Simulation summary

Task: estimate the rev-vdW-DF2 result for a sheet of PtS2 [R-3m] (1 layer) (remark: doubtful).
Answer: hole mass (harmonic mean over directions) 0.796 m_e

Q: What does DFT (LDA) give for LaPd₆Zr [No. 123]?
A: The density of states within about 0.4 eV of the Fermi level is 0.225 states/eV per atom.

Q: What does DFT-r2SCAN give for Hf on the Ti site (HfTi) in B19 AuTi (1 in 16)?
A: The lattice constant a is 4.614 Å, the lattice constant b is 2.988 Å, the lattice constant c is 4.937 Å, the mean distance from the doped site to its 12 nearest neighbours is 2.925 Å and the change in volume per atom is 0.857 %.

Q: What does vdW-DF2 give for a (1 0 0)-oriented surface of CdPb₄S₅ [No. 71] (4.1 Å film) (remark: doubtful: the cells may differ in a second way, such as a distortion that only some of them made, so their differences needn't come from the stated change)?
A: The calculated band gap is 1.53 eV.

Task: estimate the DFT (LDA) result for YAg4Al8 [C2/m].
Answer: density of states within about 0.4 eV of the Fermi level 0.308 states/eV per atom

Q: What does vdW-DF3-opt1 give for a neutral Pd self-interstitial (Pdᵢ) in InPdPtY [No. 186] (32-atom cell, from the pure elements) (remark: doubtful: it includes the strain energy of another functional's geometry)?
A: The formation energy is -0.30 eV.

Task: estimate the HSE06+D3(BJ) result for Pt on the Au site (PtAu) (next to 2 Br) in Au₄Br₃F [No. 35] (1 in 16) (remark: doubtful).
Answer: net spin moment of the cell 0.000 μB and largest spin moment on one atom 0.043 μB

Q: What does rev-vdW-DF2 give for Ta on the Nb site (TaNb) in 1T-niobium disulfide (1 in 9)?
A: The density of states within about 0.4 eV of the Fermi level is 0.509 states/eV per atom.